First-principles data

crystal  space group  system  method  mean distance to the nearest neighbour [Å]  distance between the film's outermost nuclei [Å]  shortest distance between two atoms [Å]
dinickel germanide(001) slab  Pnma  7.3-Å-thick slab  PBE  2.390  5.970  2.271
wurtzite gallium antimonide(11-20) slab  P6_3mc  12.8-Å-thick slab  LDA  2.601  11.10  2.577
orthorhombic perovskite barium zirconium sulfide(001) slab  -  3.5-Å-thick slab  PBEsol  2.564  2.116  2.408
LaAuAl3(100) slab  I4mm  8.7-Å-thick slab  PBEsol  2.694  6.793  2.483